| compound | symmetry | case | functional | remark | ΔP_min, lowest principal value of the transition-state elastic dipole tensor less the orientational average of the ground-state one (P > 0 for expansion) [eV] | intermediate principal component of the activation elastic dipole, saddle point minus orientation-averaged ground state (positive if it expands the crystal) [eV] | largest eigenvalue of ΔPij = Pij(saddle) − ⟨Pij(ground state)⟩ averaged over orientations (positive for lattice expansion) [eV] |
|---|---|---|---|---|---|---|---|
| sinoite (Si2N2O) | - | La_i diffusion, path: the lowest for long-range travel along one line, charge +3 | DFT (r2SCAN) | not checked against measurements | -9.8 | -0.8 | 10.3 |
| ZrHfO4 | Pc | Fe_i diffusion, an ordered alloy, path: the lowest for long-range travel along one line, charge +3 | hybrid DFT (HSE06) | a change of spin could lower the barrier; a rival form or path lies close; the supercell may bias an open shell's anisotropy; not checked against measurements | -18.9 | -5.2 | 16.2 |